Computed values

We ran r²SCAN+rVV10 on tetragonal (P4mm) KNbO3(001) sandwiched between IrO2-terminated SrIrO3(001) electrodes under short-circuit conditions (17 cation planes thick, ending in KO, cubic perovskite SrIrO3 strained to fit the film, abrupt single-domain model, planes counted from the interface that the polarization points away from) (remark: not checked against measurements) and found that its layer-averaged cation Bader charge (cation layer 7) is 0.83 e, its layer-averaged cation Bader charge (cation layer 8) is 2.87 e, its layer-averaged cation Bader charge (cation layer 9) is 0.83 e, its layer-averaged cation Bader charge (cation layer 10) is 2.87 e, its layer-averaged cation Bader charge (cation layer 11) is 0.83 e and its layer-averaged cation Bader charge (cation layer 12) is 2.87 e.
When a free pair of neutral rubidium and tellurium atoms (unrestricted formalism, lowest electronic state obtained) is calculated with scalar-relativistic r²SCAN, the net number of unpaired electrons at 0.7 Å is 1, the net number of unpaired electrons at 0.8 Å is 1, the net number of unpaired electrons at 0.9 Å is 1, the net number of unpaired electrons at 1 Å is 1, the net number of unpaired electrons at 1.1 Å is 1 and the net number of unpaired electrons at 1.2 Å is 1.
When a Br atom (bonded to Si, and to Ni of the surface) of intact adsorbed SiBr4 on clean (010) face of orthorhombic NiSi (Pnma, shortest axis b) (surface coverage 0.89 nm⁻²) is calculated with RPBE ΔSCF on r²SCAN+rVV10 geometries (remark: not checked against measurements; the thin slab distorts; the surface is metastable, as it has a lower form; at best metastable, as a reacted form is lower), the Br 3d5/2 binding energy plus the adsorbate-free surface's work function minus the 3d5/2 binding energy of Br bonded to Si in gaseous SiBr4 is -1.45 eV.
We ran r²SCAN+rVV10 on rock-salt Al0.67Sc0.33N co-doped with 2.08 at.% Ca and 2.08 at.% Hf (cation basis) (fully relaxed, single Al30Sc16HfCaN48 SQS) and found that its crystal volume per cation-sublattice site is 19.12 Å^3.
When the gas-phase reaction AlCl3(NMe3) → AlCl3 + NMe3 is calculated with a collision-limit estimate on CCSD(T)//PBE0-D3(BJ) (remark: not checked against measurements), the log10 of an upper bound on the high-pressure rate constant in s⁻¹ at 200 °C is -1.5, the log10 of an upper bound on the high-pressure rate constant in s⁻¹ at 300 °C is 2.1 and the log10 of an upper bound on the high-pressure rate constant in s⁻¹ at 400 °C is 4.5.
When Ta_i in zinc blende GeSi in F-43m, #216 is calculated with r²SCAN with HSE06 band edges (remark: a lower state may be missing; such peaks were too low in GaN), the peak emission energy Eem for electron capture at charge +1 (if radiative) is 0.47 eV.
We ran rev-vdW-DF2 on r²SCAN+rVV10 geometries on one Ru atom on free-standing pristine hexagonal bilayer SiO2 (remark: not checked against measurements) and found that its permeation barrier across the sheet, referenced to the landing site is 0.32 eV.
When a Si dangling bond (backed by two Si and one O) near the interface of SiO2 on Si(001) (1.2 Å into the Si from interface 1, total charge 0, reaction: Si-H + HF → Si-F + H2) is calculated with RPBE + transition-state theory with a kT/h prefactor (remark: one path at one site in one model; the reactants have a lower arrangement; not checked against measurements), the base-10 logarithm of the zero-point-corrected forward rate in s⁻¹ at 125 °C is 3.6 and the base-10 logarithm of the zero-point-corrected forward rate in s⁻¹ at 400 °C is 7.7.
We ran rev-vdW-DF2 on NH3(ads) on RhAl(110) with Al/Rh termination (remark: this method missed its lab check) and found that its E_ads (negative if bound) is -0.88 eV.
We ran RPBE//rev-vdW-DF2 on the (213) surface of VAl3 in I4/mmm (outer planes as cut: V/Al/Al/Al at depths of 0.0/0.4/0.7/1.1 Å, axes: 3.8 × 3.8 × 8.3 Å) (remark: not checked against measurements) and found that its work function Φ is 3.94 eV.
We ran B2GP-PLYP-D3(BJ)//ωB97X-D3(BJ) on gaseous MoCp2Cl (name: chlorobis(cyclopentadienyl)molybdenum) (remark: not checked against measurements; a ground state's spin is unsure) and found that its IE_ad is 6.07 eV.
When atomic Cl adsorbed on Rh(111) precovered with 15.9 Si per nm² (1.01 nm² cell) is calculated with r²SCAN+rVV10//rev-vdW-DF2 (remark: the same calculation in rev-vdW-DF2 missed its lab check on clean surfaces; the slab's lower magnetic state isn't used), the E_ads (negative if bound) is -2.94 eV and the E_ads − E_ads(clean surface), positive if weaker is 0.87 eV.
We ran HSE06 on r²SCAN+rVV10 geometries on tetragonal (P42/nmc) Hf0.5Zr0.5O2 with Sr on 3.12% of the cation sites and compensating vacancies on 1.56% of the O sites (clamped to the polar phase's (111) plane at +3% biaxial strain, in its own lowest orientation, one quasi-random Zr16Hf15SrO63 cell) (remark: not checked against measurements; the tetragonal cell is distorted, and is tetragonal only on average) and found that its calculated band gap Eg (counting any defect levels) is 5.55 eV.
When the CH3CH(CH)NC(CH3)N + O → CH3CH(C)NC(CH3)N + OH reaction with all species adsorbed on Co(0001) is calculated with harmonic transition-state theory on optB88-vdW//rev-vdW-DF2 (remark: the same calculation in rev-vdW-DF2 missed its lab check on barriers), the log10 of the forward rate constant in s⁻¹ at 200 °C, per site at unit coverages is -0.7, the log10 of the forward rate constant in s⁻¹ at 300 °C, per site at unit coverages is 1.7, the log10 of the forward rate constant in s⁻¹ at 400 °C, per site at unit coverages is 3.5 and the log10 of the backward rate constant in site⁻¹ s⁻¹ at 300 °C and unit coverages is 1.9.
We ran rev-vdW-DF2//r²SCAN+rVV10 on tricarbonyl(trimethylenemethane)ruthenium adsorbed on a full inhibitor layer of butylamine (bound by BuNH2 → C4H11N*; 1.7 per nm²) on amorphous Si3N4 with 4.3 NH2 and 4.3 NH per 100 Å² of surface (1.16 nm² supercell) (remark: not checked against measurements; one patch of a glass that a learned potential made; the reference layer relaxed to a lower form; the slab has a lower form) and found that its non-dissociative adsorption energy (negative if bound) is -0.68 eV.
When one He atom in amorphous SiN:H network in which H makes up 20% of the atoms (Si44N62H26 cell) (most stable site in a single supercell, center 2.98 Å from the nearest unperturbed host atom, shortest guest–host distance d(He–H) = 2.98 Å) is calculated with r²SCAN on r²SCAN+rVV10 geometries (remark: not checked against measurements; the glass is a bond-switching model), the gas insertion energy E_ins (w.r.t. the free gas, negative for binding) is -0.01 eV.
We ran r²SCAN ΔSCF on r²SCAN+rVV10 geometries on a surface O atom (bonded to Si, and to Si of the adsorbate; 0.1 Å above the adsorbate-free surface's top heavy atom) beside the adsorbed product of the step O-SiMe2(NMe2)* + H → O-SiMe(NMe2)* + CH4 (earlier: SiMe2(NMe2)2 binds at O-H and loses NMe2 as HNMe2) on α-cristobalite SiO2(101) surface with 4.9 single silanol groups per nm² (surface coverage 0.61 nm⁻²) (remark: its lab check passed, but had no case like this; the product may have lower forms) and found that its O 1s XPS peak position on a binding-energy scale zeroed at the adsorbate-free surface's vacuum level and calibrated with one measured line is 537.67 eV, its O 1s chemical shift referenced to the substrate's own O 1s line is -0.30 eV, its initial-state contribution to the O 1s core-level shift relative to the substrate peak is -0.11 eV and its ΔBE_final(O 1s) vs. substrate peak is -0.19 eV.
We ran rev-vdW-DF2 on a 5-atom Ir cluster on bare α-MoO3(010) (unreacted with the surface) (remark: the same calculation in r2SCAN+rVV10 missed its lab check; the flat form isn't level) and found that its energy of the heaped or upright form less the flat-lying form is -0.84 eV.
We ran r2SCAN meta-GGA on an O atom (neighbours Ga at 1.90 Å (which has 4 O), Ga at 1.90 Å (3 O), Ga at 2.01 Å (5 O); 2.61 Å from the defect) at an O vacancy (charge +1; the missing O was bonded to 1 Ga and 2 Zn; nearest metals Ga at 1.9 Å, Zn at 2.3 Å, Zn at 2.5 Å, Ga at 3.3 Å and Ga at 3.5 Å) in Ga-Zn-O in the amorphous phase (Ga:Zn at. ratio 5:1) (remark: not checked against measurements; a learned potential made the glass; this form is never the stable one in HSE06) and found that its one-third of the trace of the ¹⁷O hyperfine tensor is -72.3 MHz, its ¹⁷O hyperfine coupling Axx (smallest-magnitude principal value) is -60.1 MHz, its ¹⁷O hyperfine principal value (intermediate in magnitude) is -60.5 MHz and its largest-magnitude ¹⁷O A-tensor principal component is -96.3 MHz.
When the aqueous cleavage of the Si-H bond of Si(BH3⁻)(SiH3)(OH)-H (a cluster model of silicon with boron) by water (3 further explicit waters, in pure water, an alternative to the lowest path found, dissociative path) is calculated with PBE0-D3(BJ)/SMD//B3LYP-D4 (remark: this method missed its lab check; rough, as a constrained structure stands in for a saddle), the Gibbs energy of activation at 25 °C taken as the largest increase from the reactants or any preceding minimum is 137.0 kJ mol⁻¹.
We ran PBE0-D3(BJ)/SMD//B3LYP-D4 on the scission of the Si-N bond of Si(NHSiH3)F2-NHSiH3 (a Si3N4 model cluster) by HF2⁻ in aqueous solution (with 3 extra explicit water molecules and 1 M etchant, via an associative route other than the lowest route identified) (remark: this method missed its lab check; ωB97M-V's Si-N barriers are far below those from measured etch rates) and found that its Gibbs energy of activation at 25 °C taken as the largest increase from the reactants or any preceding minimum is 34.5 kJ mol⁻¹.
When the reaction SiH2Cl2(g) → SiH2Cl* + Cl* (dissociative adsorption) at the two atoms of the upper terrace's last dimer (bare Si and bare Si) on otherwise H-saturated Si(001)(2×1) containing rebonded SB steps (4.73 nm² surface cell) is calculated with HSE06-D3(BJ)//r²SCAN+rVV10 with a CCSD(T) cluster correction (remark: r2SCAN+rVV10 missed its lab check on barriers), the surface reaction barrier from the adsorbed reactant, E_act is 0.24 eV, the apparent barrier referenced to separated reactants is -0.07 eV, the activation energy of the reverse reaction is 2.17 eV and the overall barrier height, largest energy difference between any state and a later, higher one is 0.24 eV.
When the gas-phase dissociative electron attachment e⁻ + Pt(CO)2(CNMe) → Pt(CO)(CNMe)⁻ + CO (CNMe: methyl isocyanide) is calculated with r²SCAN-D4//ωB97X-D3(BJ) (remark: not checked against measurements), the thermochemical threshold at 0 K is 0.26 eV.
When Al(CH3)3* + MoF6* → Al(CH3)3F* + MoF5* on Mo(110) is calculated with RPBE//rev-vdW-DF2 (remark: this method puts whole depositions too far uphill; an adsorbed state has a lower form, perhaps behind a barrier), the energy of reaction with all species adsorbed separately is -1.65 eV.